First-principles data

HSEsol run on hexagonal HfSiO₄ (hafnium orthosilicate) in P6̄m2, hexagonal, (101̄0) in-plane biaxial strain of +2% finished: theoretical minimum vertical band gap = 6.263 eV